Crystal	Space group	Case	Functional	E(ε) − E(0) [meV per atom]	Uniaxial stress (+ tensile, − compressive) [GPa]
In$_2$AlN$_3$	Imm2, orthorhombic	uniaxial strain ε = -3.6% along [001]	DFT (PBE)	5.122	-2.967